DFT results

TaCoGa5 (P4/mmm)
functional: r²SCAN
unscreened Drude ħω_p: 4.85 eV
lowest of the three principal unscreened plasma energies: 3.18 eV
lowest plasmon excitation energy: 15.66 eV
fraction of incident sunlight absorbed by an opaque specimen: 41 %
daylight transmittance of a 10 nm film: 23 %
width of the energy range where the principal components of Re ε differ in sign: 0.00 eV